Calculated properties

When La8Li2O26Si6 in P-3, #147 is calculated with derived from HSE06, and from the study of self-trapping (r2SCAN, with the carrier's self-interaction removed), the calculated band gap less the depth of the self-trapped hole's level is 2.09 eV.